Simulation summary

1. W2GeSi3 in Cm: r²SCAN electron-phonon resistivity at 300 K 12.4 μΩ-cm